DFT results

When an O atom (bonded to 1 In, 1 Ga and 1 Zn; 3.14 Å from the defect) at interstitial H (charge +1; as a hydroxyl; nearest metals Ga at 2.3 Å, In at 2.7 Å, In at 2.8 Å, Ga at 2.8 Å and In at 3.0 Å) in amorphous InGaZnO4 is calculated with LAK on r2SCAN geometries (remark: such values missed their lab check; a learned potential made the glass), the C_Q(¹⁷O) is 4.10 MHz.
We ran HSE06 on r2SCAN geometries on an O atom (bonded to 2 In and 1 Ga; 3.46 Å from the defect) at an O vacancy holding one H (charge -1; as H on metal; the missing O was bonded to 3 In and 1 Ga; nearest metals Ga at 1.7 Å, In at 1.8 Å, In at 2.5 Å, Ga at 3.6 Å and Ga at 3.7 Å) in a-InGaO (In:Ga = 1:1) (remark: such values missed their lab check; a learned potential made the glass; metals trap two of the electrons, and in HSE06 such forms are almost never as stable as charge +1) and found that its C_Q(¹⁷O) is 5.63 MHz.
We ran HSE06 on r2SCAN geometries on an O atom (bonded to 3 Ga at 1.85 to 1.98 Å) in a-InGaO (In:Ga = 1:2) (defect-free, quenched sample 2) (remark: such values missed their lab check; a learned potential made the glass) and found that its C_Q(¹⁷O) is 6.74 MHz.
When an O atom (bonded to 3 Ga; to 4 Ga without the defect; 3.31 Å from the defect) at interstitial H (charge +1; as a hydroxyl; nearest metals Ga at 2.4 Å, Ga at 2.5 Å, Ga at 2.6 Å, Ga at 2.7 Å and Ga at 3.2 Å) in Ga2O3 in the amorphous phase is calculated with HSE06 on r2SCAN geometries (remark: such values missed their lab check; a learned potential made the glass), the C_Q(¹⁷O) is 3.95 MHz.
When an O atom (bonded to 3 Ga; 3.94 Å from the defect) at interstitial H (charge +1; as a hydroxyl; nearest metals Ga at 2.5 Å, Ga at 2.5 Å, Zn at 2.6 Å, Zn at 2.9 Å and Ga at 3.1 Å) in a-GaZnO (Ga:Zn = 5:1) is calculated with LAK on r2SCAN geometries (remark: such values missed their lab check; a learned potential made the glass), the C_Q(¹⁷O) is 5.63 MHz.
When an O atom (bonded to 3 In and 1 Ga at 1.84 to 2.37 Å) in a-InGaO (In:Ga = 2:1) (defect-free, quenched sample 1) is calculated with LAK on r2SCAN geometries (remark: such values missed their lab check; a learned potential made the glass), the C_Q(¹⁷O) is -3.30 MHz.
When an O atom (bonded to 2 Ga and 2 Zn at 1.91 to 2.05 Å) in amorphous indium gallium zinc oxide with an atomic ratio of In:Ga:Zn = 1:1:4 (defect-free, quenched sample 2) is calculated with LAK on r2SCAN geometries (remark: such values missed their lab check; a learned potential made the glass; the sign means little, as η is near 1), the C_Q(¹⁷O) is -2.20 MHz.
We ran LAK on r2SCAN geometries on an O atom (bonded to 1 Ga and 3 Zn at 1.87 to 2.18 Å) in amorphous indium gallium zinc oxide with an atomic ratio of In:Ga:Zn = 1:1:2 (defect-free, quenched sample 4) (remark: such values missed their lab check; a learned potential made the glass; the sign means little, as η is near 1) and found that its C_Q(¹⁷O) is -3.41 MHz.